Simulation summary

1. reaction IrCl(CO)3(g) + SiH3CH3(g) → IrSi(s) + 3 CO(g) + H2(g) + CH3(g) + HCl(g): r2SCAN+rVV10//rev-vdW-DF2 (remark: this method missed its lab check, putting depositions too far uphill) ΔE_elec of reaction 2.49 eV, reaction free energy ΔG(T = 200 °C, pi = 1 bar for each gas) -0.31 eV, reaction free energy ΔG(T = 300 °C, pi = 1 bar for each gas) -0.82 eV, reaction free energy ΔG(T = 400 °C, pi = 1 bar for each gas) -1.34 eV